First-principles data

Compound; Space group; System; Theory; Result
sodium lanthanum thallium iodide Na₂LaTlI₆; R3; -; r2SCAN+D4; total (electronic + ionic) dielectric constant 8.4
PdNi2InSb; P3m1; at 5 GPa; r²SCAN; "unit cell dimension a 4.156 angstrom; lattice parameter c 5.281 angstrom; crystal density 9.676 g/cm³; average nearest-neighbor distance ⟨dNN⟩ 2.533 angstrom; shortest bond length from Sb to its first coordination sphere 2.409 angstrom; maximum distance from Sb to its first-shell neighbors 2.871 angstrom"